Computed values

Mg1 Se8 Zn7 in F$\bar{4}$3m, #216, W dopant on a Zn site, ordered alloy, Wyckoff 4b, NN: 4 Se, d$_{avg}$ = 2.47 Å, Δμ$_i$ = 0 vs. pure elements by HSE06 hybrid DFT (remark: a hybrid suits this metal reservoir poorly; not checked against measurements) -> formation energy with Fermi level in mid gap 4.23 eV, most stable charge with Fermi level in mid gap 2 e, formation energy with Fermi level at valence band top (charge +2) 1.73 eV, formation energy with Fermi level at valence band top (charge +1) 3.00 eV, formation energy with Fermi level at valence band top (charge 0) 4.88 eV
monoclinic HfO2 in P21/c, Si on Hf's site next to W on Hf's site, charge -1, spin 1/2, about C1 symmetry, nucleus: O with 2 Hf at 2.03 to 2.09 Å and 1 W at 2.09 Å, 2.09 Å from the atom with the most spin by HSE06 hybrid DFT (remark: may be spin-contaminated) -> net p spin on the atom (in its PAW sphere) 0.021 electrons
clean m-ZrO$_2$($\bar{1}$11), surface Zr atom (bonded to 6 O, and to C of the adsorbate; 0.9 Å below the adsorbate-free surface's top heavy atom) beside intact adsorbed AlMe2Cl, at a coverage of 0.75/nm² by r²SCAN ΔSCF on r²SCAN+rVV10 geometries (remark: its lab check passed, but had no case like this; less sure for a transition metal in a compound) -> core-level Zr 3d5/2 binding-energy shift (relative to the substrate's own line) 0.15 eV, initial-state part of the Zr 3d5/2 shift (relative to the substrate's own line) 0.12 eV, final-state (screening) part of the Zr 3d5/2 shift (relative to the substrate's own line) 0.03 eV
AlP (F-43m) with Ge on 3.12% of the P sites (7.6×10²⁰ cm⁻³), periodic array of neutral dopants, at the undoped r2SCAN lattice, site symmetry -43m, no spin-orbit coupling by r2SCAN meta-GGA (remark: not checked against measurements; another form is close in energy, and other methods may prefer it; its carriers are neither clearly free nor bound) -> shift on doping of the lowest level into which the conduction band edge splits (minority spin) 0.010 eV, spectral weight of the lowest level into which the conduction band edge splits (minority spin) 33 %, shift on doping of the second-lowest level into which the conduction band edge splits (minority spin) 0.051 eV, spectral weight of the second-lowest level into which the conduction band edge splits (minority spin) 66 %
O_i near the a-HfO$_2$/1L-MoS$_2$ interface, 0.1 Å into the monolayer MoS2 from interface 2, bonded to 3 Hf at charge +2, bonded to 3 Hf at charge -2 by HSE06+D3(BJ) (remark: one site in one model; a metastable level; the defect moves or rebonds away from this site; its depth differs with its charge; this method missed its lab check) -> transition level above valence band of monolayer MoS2 (-1/-2) 1.13 eV, transition level below conduction band of monolayer MoS2 (-1/-2) 0.99 eV, transition level above valence band of amorphous HfO2 (-1/-2) 2.03 eV, transition level below conduction band of amorphous HfO2 (-1/-2) 3.52 eV
reaction Mo((CH3)3CN)2(N(CH3)2)2* → Mo((CH3)3CN)(N(CH3)2)2* + (CH3)3CN* on Mo/Si-terminated tetragonal MoSi2(110) by r²SCAN+rVV10//rev-vdW-DF2 (remark: the same calculation in rev-vdW-DF2 missed its lab check) -> activation barrier from the adsorbed reactant 0.45 eV, energy of the transition state relative to the gas-phase reactant -2.85 eV
Ag3 Sn1 in Pmmn, #59, D0a, cell axes b < c < a, (010) plane sheared toward [100], stress-free in all other components by r2SCAN meta-GGA -> strain energy (at 12.1% shear strain) 24.0 meV/atom, strain energy (at 14% shear strain) 29.9 meV/atom, strain energy (at 17.5% shear strain) 40.2 meV/atom
gas-phase formation of B(CH$_3$)(NH$_2$)$_2$ and CH$_4$ from B(CH$_3$)$_2$(NH$_2$) and NH$_3$ by protonolysis by PW6B95-D3(BJ)//ωB97X-D3(BJ) -> reaction enthalpy at 298 K -92.8 kJ/mol
gallium nitride, Be dopant on a Ga site adjacent to a Be dopant on a Ga site, charge -1, spin 1/2, about Cs symmetry, nucleus: N with 1 Be at 1.83 Å and 3 Ga at 1.93 Å, 2.76 Å from the atom with the most spin by r²SCAN on HSE06 geometries (remark: in a test radical the isotropic part was over 25% off the all-electron value) -> isotropic ¹⁴N hyperfine coupling a 14.1 MHz, axial ¹⁴N hyperfine coupling b (A∥ = a + 2b) 3.60 MHz
Au6 cluster adsorbed on monolayer MoSe$_2$, putative global minimum, unreacted with the surface by HSE06+D3(BJ)//r²SCAN+rVV10 (remark: the same calculation in r2SCAN+rVV10 missed its lab check; the flat form isn't level) -> binding energy per atom against isolated adatoms (positive if bound) 1.34 eV, binding energy per atom against free atoms (positive if bound) 2.36 eV, energy to split into adsorbed clusters of 4 and 2 atoms 1.93 eV
Cl_Cu substitutional defect at the (101) symmetric [010]-tilt grain boundary in θ-CuAl$_2$, 0.92 nm² per solute atom by r2SCAN meta-GGA (remark: not checked against measurements; a lower structure of the clean boundary exists; may depend strongly on the coverage; the solute relaxes over 1 Å off that site) -> segregation energy from its most stable form, off the lattice sites beside an empty Cu site, in bulk CuAl2 (negative if bound) (most stable site) -1.21 eV
OsAl in Pm-3m, He trapped at a vacancy of Al by RPBE on rescaled r²SCAN geometries (remark: not checked against measurements; the lone vacancy reconstructs, with one Os atom moved from its own site to a site of Al) -> log10 of the vacancies per host atom needed to trap half of the He (100 °C) -43.2, log10 of the vacancies per host atom needed to trap half of the He (400 °C) -23.9, log10 of the vacancies per host atom needed to trap half of the He (800 °C) -15.0
wurtzite AlN with Sr on 25% of the cation sites and Sn on 25% of the cation sites, stress-free, one quasi-random Al24Sr12Sn12N48 cell, single domain by r2SCAN meta-GGA (remark: the same calculation in r2SCAN+rVV10 missed its lab check; the gap is narrow, which makes responses unsure) -> piezoelectric constant d33 8.8 pm/V, piezoelectric constant d31 -3.0 pm/V, piezoelectric constant d15 -3.0 pm/V, piezoelectric constant d33,f of a clamped film (along c) 6.52 pm/V
reaction Ni(EtCp)2(g) + 7 N2H4(g) → Ni(s) + 14 HCN(g) + 16 H2(g) by ωB97M(2) with measured sublimation enthalpies (remark: the same calculation in ωB97M-V missed its lab check) -> reaction enthalpy at 298 K 11.37 eV
a shorted capacitor of tetragonal (P4mm) PbZr0.5Ti0.5O3 (001) between Co-ended CoAl(001) electrodes, 16 cation planes thick, ending in (Zr,Ti)O2 below and PbO above, ordered alloy, CsCl-type CoAl strained to fit the film, abrupt single-domain model, at the bottom electrode by PBEsol with a finer k-mesh on r²SCAN+rVV10 geometries (remark: the same calculation in r2SCAN+rVV10 missed its lab check; sensitive to spin; a band edge is near the Fermi level in r2SCAN+rVV10, so carriers may spill into the film; includes any change in the interface's bonding) -> change in the electron barrier on polarization switching (pointing away from the electrode minus toward it) 1.15 eV
alpha-aluminum oxide in R$\bar{3}$c, #167, O vacancy adjacent to a Hf dopant on an Al site, charge -1, spin 1, about C1 symmetry, nucleus: O with 4 Al at 1.86 to 1.96 Å, 3.44 Å from the atom with the most spin by HSE06 hybrid DFT (remark: the ground state is unsure) -> principal ¹⁷O hyperfine value (smallest in size) -14.6 MHz, principal ¹⁷O hyperfine value (middle in size) -14.8 MHz, principal ¹⁷O hyperfine value (largest in size) -19.7 MHz, core-polarization part of the isotropic ¹⁷O hyperfine coupling 0.97 MHz
gaseous Ta(NH2)5, name: pentaamidotantalum by binary-encounter-Bethe (BEB) theory on G0W0 levels//ωB97X-D3(BJ) (remark: not checked against measurements) -> peak total electron-impact ionization cross section 20.7 Å², electron energy at the peak of the ionization cross section 73 eV
low-k OSG Si-O scission by F⁻(aq) with NH$_4$⁺(aq) (cluster model Si(CH$_3$)(OH)$_2$-OSi(OH)$_3$), associative route in 1 M pre-associated etchant with 3 extra explicit solvent waters by r²SCAN-D4/SMD//B3LYP-D4 (remark: this method missed its lab check) -> Gibbs energy barrier at 25 °C (largest rise from the reactants or any minimum reached first) 57.3 kJ/mol, log10 of the Eyring rate per bond in s⁻¹ (25 °C, 1 mol/L of preassociated etchant) 2.8
WS2, recoiling W atom, 2H polytype, bonded to 6 S, 150-atom cell at 0 K, at r2SCAN+rVV10's lattice, kicked along [-1 0.73 0.27 -0.02], 55° from pointing at a bonded neighbour, on a line that passes 0.8 Å from the W atom 3.1 Å ahead by r²SCAN molecular dynamics (remark: not checked against measurements; from the kinematics of one head-on collision with a free atom) -> minimum H ion energy to give the threshold recoil (for any lasting damage) 2260 eV, minimum He ion energy to give the threshold recoil (for any lasting damage) 589 eV, minimum B ion energy to give the threshold recoil (for any lasting damage) 234 eV, minimum F ion energy to give the threshold recoil (for any lasting damage) 145 eV, minimum Ar ion energy to give the threshold recoil (for any lasting damage) 83.7 eV, minimum As ion energy to give the threshold recoil (for any lasting damage) 59.7 eV
Si–H bond oxidation in SiH$_2$(OH)-H by aqueous HO$_2$⁻, with 3 extra water molecules treated explicitly, 1 mol L⁻¹ etchant, oxidation via a multistep mechanism by ωB97M-V/SMD//B3LYP-D4 (remark: this method missed its lab check) -> Gibbs energy barrier at 25 °C (largest rise from the reactants or any minimum reached first) 63.5 kJ/mol, log10 of the Eyring rate per bond in s⁻¹ (25 °C, 1 mol/L of etchant) 1.7, log10 of the second-order Eyring rate constant per bond in L mol⁻¹ s⁻¹ (25 °C, dilute limit) 3.0
the gas-phase ligand exchange TaI5 + SiH(CH3)3 → TaHI4 + SiI(CH3)3 by ωB97M-V//ωB97X-D3(BJ) (remark: not checked against measurements) -> reaction enthalpy at 298 K -12.2 kJ/mol, Gibbs energy of reaction at 100 °C and 1 bar -17.7 kJ/mol, Gibbs energy of reaction at 200 °C and 1 bar -19.6 kJ/mol, Gibbs energy of reaction at 300 °C and 1 bar -21.6 kJ/mol, Gibbs energy of reaction at 400 °C and 1 bar -23.6 kJ/mol
Al_n (n = 4) on bare rutile-phase TiO$_2$(110), lowest-energy flat-lying configuration by r²SCAN+rVV10 (remark: an atom lies within the surface; the lowest form lies wholly beneath the top layer; depends on the slab's thickness) -> shortest Al-Al distance within the cluster 2.91 Å, shortest distance to a surface O atom 1.80 Å, net Bader charge on the cluster 10.33 e, net Hirshfeld spin moment on the cluster 0.0 μB, adhesion energy against the free cluster frozen in this shape (positive if bound) 12.92 eV
HCOOH on C$_6$H$_6$-precovered Mo(321) (1.2 C$_6$H$_6$/nm²), surface cell area 1.67 nm² by rev-vdW-DF2 (remark: this method missed its lab check on clean surfaces) -> adsorption energy (negative if bound) -1.82 eV
amorphous GeSe, reaction Ge-Ge + H2O → Ge-OH + H-Ge of one molecule with one Ge-Ge bond, at one 2.56 Å bond picked as typical, with the attacked Ge bonded to 1 Se and 2 Ge, and the leaving Ge to 1 Se and 3 Ge at angles of 98°, 128° and 132° to the bond by r²SCAN+rVV10 (remark: a learned potential made the glass; the attacked bond doesn't fully break; includes a lasting rearrangement of the glass) -> zero-point correction to the transition-state energy (relative to the free gas and the empty glass) -0.07 eV, zero-point correction to the reaction energy (from the free gas and the empty glass) -0.02 eV
HZO in Pc, #7, Y dopant on a Zr site adjacent to an Y dopant on a Hf site, polar orthorhombic phase, Hf and Zr in alternate (001) planes, charge -1, spin 1/2, about C1 symmetry, nucleus: O with 2 Hf at 2.05 to 2.28 Å and 1 Zr at 2.18 Å, 2.36 Å from the atom with the most spin by HSE06 hybrid DFT (remark: this charge is never the stable one) -> principal ¹⁷O hyperfine value (smallest in size) 4.34 MHz, principal ¹⁷O hyperfine value (middle in size) 5.14 MHz, principal ¹⁷O hyperfine value (largest in size) -124 MHz, core-polarization part of the isotropic ¹⁷O hyperfine coupling 36.9 MHz
amorphous In-Ga-Zn oxide (In:Ga:Zn = 5:1:3), O atom (neighbours Zn at 2.11 Å (which has 5 O), In at 2.11 Å (5 O), Zn at 2.12 Å (5 O), In at 2.21 Å (6 O)), defect-free, quenched sample 5, 1 eV broadening, energy scale calibrated to ZnO's measured peak by LAK with a full core hole on r²SCAN geometries (remark: not checked against measurements; a learned potential made the glass) -> peak cross-section of the O K-edge absorption (1st of 3 peaks) 0.93 Mb, peak cross-section of the O K-edge absorption (2nd of 3 peaks) 0.71 Mb, peak cross-section of the O K-edge absorption (3rd of 3 peaks) 0.39 Mb
C_ad on the (100) face of W, most favorable site, 1.2 C atoms nm⁻² by BEEF-vdW on rescaled rev-vdW-DF2 geometries (remark: the same calculation in rev-vdW-DF2 missed its lab check on pure metals) -> adsorption energy (C taken from gaseous CH4 minus 2 H2, negative if exothermic) -0.18 eV
pristine (110) face of RuAl, ordered monolayer of the thiol C11H24S (R-SH → RS* + ½ H2, R = undecyl), coverage 5.32 molecules nm⁻², 2 per surface cell by optB88-vdW on rev-vdW-DF2 geometries (remark: this kind of calculation missed its lab check; r2SCAN+rVV10's magnetism here may be an artefact; such changes were mostly too negative; noisy by about 0.05 eV) -> change in work function on coating -1.41 eV
unpassivated (010) face of β-Ga$_2$O$_3$, ordered monolayer of the phosphonic acid C18H39O3P (R-PO(OH)2 → RPO3H* + H*, R = octadecyl, H* on a surface anion), coverage 2.91 molecules nm⁻², 2 per surface cell by BEEF-vdW on rev-vdW-DF2 geometries (remark: not checked against measurements; the uncoated surface has a lower, rebuilt form; protons moved, so the layer isn't quite the equation's product; includes a rearrangement of the surface) -> reaction energy per molecule (from the uncoated surface and the gas, negative if favourable) -4.34 eV
elementary step Mo(C$_6$H$_6$)$_2$(NH$_3$)* → Mo(C$_6$H$_6$)(NH$_3$)* + C$_6$H$_6$* on the Mo/N termination of β-Mo$_2$N(001) by harmonic transition-state theory on rev-vdW-DF2 (remark: this method missed its lab check on barriers; an adsorbate's ring lies on the surface, and has nearly left its metal; close to its periodic image, so may depend on the cell's size) -> log10 of the backward rate constant in s⁻¹ (300 °C, per site at unit coverages) 3.1
perovskite-type CaTiO$_3$ in which barium replaces 4 of the calcium atoms and zirconium replaces 4 of the titanium atoms in 8 formula units, single SQS, relaxed to zero stress by DFT-LDA (remark: not checked against measurements; the perovskite cell's tilts and polarity may come from its cation order) -> energy relative to 0.5 perovskite CaTiO3 + 0.5 perovskite BaZrO3 268.5 meV per formula unit
SiH$_3$CH$_3$* → SiH$_2$CH$_3$* + H* on W-precovered, Si-terminated tetragonal WSi$_2$(112) (18.5 W/nm²), surface cell area 1.24 nm² by rev-vdW-DF2 (remark: this method missed its lab check on clean surfaces' barriers; an adsorbed state may be short-lived; the barrier may be far too high, as the path may not begin at the reactant's lowest pose; the layer is metastable; the barrier may be far too high, as the top wasn't joined to the reactant; no saddle, as the path falls straight to the products) -> energy of the proposed path's top above the separately adsorbed products 1.73 eV